Calculated properties

Compound, Case, Method, Remark, Electric quadrupole interaction constant C_Q(⁶⁷Zn) [MHz]
low-density non-crystalline InGaZnO4 (mass density 5.53 g/cm³), "Zn atom (bonded to 4 O; 2.81 Å from the defect) at interstitial H (charge +1; as a hydroxyl; nearest metals Zn at 2.3 Å, Ga at 2.4 Å, Zn at 2.8 Å, Zn at 2.9 Å and Zn at 3.1 Å)", HSE06 on r2SCAN geometries, such values missed their lab check; a learned potential made the glass, 14.2